Within DFT-r2SCAN, the (1 0 0) facet of CuCo₅Se₈ (F4̄3m) is found to have a surface energy of 0.69 J/m^2.
Within r2SCAN+rVV10, Na2Li2Ru7Ga2Al6 (Cmcm) is found to have a mean atomic volume of 16.3 Å^3/atom.